crystal & space group & method & result \\
\hline
C₈H₇CuIN₃ & P-1 & r2SCAN+rVV10 & effective mass of holes at 5° to the a-axis 5.0 mₑ; effective mass of holes at 13° to the c-axis 10 mₑ; hole effective mass at 6° from the normal to the ac plane 19 mₑ \\
copper scandium oxide Cu₅Sc₅O₁₃ & P1 & r²SCAN & m*_h (20° off [111]) 2.0 mₑ; m*_h (17° off [10−1]) 3.6 mₑ; m*_h (21° off [1−11]) 5.3 mₑ \\
rubidium promethium dysprosium telluride Rb₃Pm₂DyTe₆ & C2/m & r2SCAN+rVV10 & effective mass of holes in the b direction 0.38 mₑ; m_h* (∥ a) 0.38 mₑ; out-of-plane hole effective mass (⊥ ab) 2.4 mₑ \\
C₁₁H₈Cl₂N₂OS & P-1 & r2SCAN+rVV10 & m*_h (4° off [1−10]) 17 mₑ; effective mass of holes at 5° to the c-axis 25 mₑ \\
Tl2CeAcS4 & P2/m & r2SCAN+rVV10 & effective mass of holes in the b direction 30 mₑ \\
C₆H₇ClCoN₂O₃ & P2₁/c & r2SCAN+rVV10 & effective mass of holes in the b direction 29 mₑ \\
thallium lead plutonium chloride TlPb₂PuCl₈ & Pmmm & r2SCAN+rVV10 & m_h* (∥ a) 3.3 mₑ \\
Sr2GeSb2 & P21/c & r2SCAN+rVV10 & m_h* (20° from c*) 0.62 mₑ; effective mass of holes in the b direction 0.74 mₑ; m*_h (14° off [10−1]) 1.4 mₑ \\
K4NpPu3O8 & R-3m & r²SCAN & basal-plane hole effective mass 15 mₑ \\
NaClO₂F₂ & Cmcm & r²SCAN & m_h* (∥ a) 0.97 mₑ; c-axis hole mass m_h,c 28 mₑ \\
PbTcO4I & C2/m & r2SCAN+rVV10 & c-axis hole mass m_h,c 0.34 mₑ; hole effective mass along a* 24 mₑ \\
Sn2P2O7 & C2/c & r2SCAN+rVV10 & effective mass of holes at 5° to the a-axis 0.55 mₑ; effective mass of holes in the b direction 0.61 mₑ; m_h* (5° from c*) 1.8 mₑ \\
C₁₅H₁₄BrN₃O₂S & P-1 & r2SCAN+rVV10 & hole effective mass at 11° from the normal to the ac plane 4.2 mₑ; effective mass of holes at 4° to the a-axis 9.0 mₑ; m_h* (2° from c*) 42 mₑ \\
Cs3SbSe4 & Pnma & r2SCAN+rVV10 & m_h* (∥ a) 6.5 mₑ; effective mass of holes in the b direction 7.2 mₑ; c-axis hole mass m_h,c 15 mₑ \\
W₆PCl₁₇ & C2 & r2SCAN+U+rVV10 & m_h at 16° to the (100) plane normal 10 mₑ; effective mass of holes in the b direction 16 mₑ; effective mass of holes at 16° to the c-axis 31 mₑ \\
Rb2OsCl5F & I4mm & r2SCAN+rVV10 & basal-plane hole effective mass 1.6 mₑ \\
rubidium lithium tin oxide Rb₂Li₁₄Sn₃O₁₄ & Immm & r²SCAN & effective mass of holes in the b direction 3.9 mₑ; m_h* (∥ a) 7.9 mₑ; c-axis hole mass m_h,c 8.1 mₑ \\
sodium silver arsenide Na₂AgAs & Cmcm & r²SCAN & c-axis hole mass m_h,c 0.35 mₑ; m_h* (∥ a) 0.80 mₑ; effective mass of holes in the b direction 1.4 mₑ \\
strontium orthogermanate & Pnma & r²SCAN & effective mass of holes in the b direction 2.6 mₑ; m_h* (∥ a) 4.9 mₑ; c-axis hole mass m_h,c 7.2 mₑ \\
CuLaPI & R-3m & r2SCAN+rVV10 & basal-plane hole effective mass 2.4 mₑ; c-axis hole mass m_h,c 7.4 mₑ \\
rubidium potassium aluminum antimonide RbK₂AlSb₂ & Ibam & r2SCAN+rVV10 & c-axis hole mass m_h,c 0.58 mₑ; m_h* (∥ a) 0.88 mₑ \\
ammonium azide & Pmna & r2SCAN+rVV10 & effective mass of holes in the b direction 2.7 mₑ; m_h* (∥ a) 6.1 mₑ; c-axis hole mass m_h,c 10 mₑ \\
Li3HoEr2Te6 & C2/m & r2SCAN+rVV10 & m_h* (2° from c*) 0.45 mₑ; hole mass m_h (⊥ to that direction) 0.68 mₑ \\
VKRbSe₂S & C2/m & r2SCAN+rVV10 & effective mass of holes in the b direction 1.4 mₑ; effective mass of holes at 2° to the c-axis 28 mₑ \\